DFT results

Compound & Symmetry & Case & Method & Density of states within about 0.4 eV of the Fermi energy [states/eV per atom] \\
\hline
Pb2CGe & R3m, No. 160 & N replacing C, with 14.3% nitrogen & r2SCAN & 0.289 \\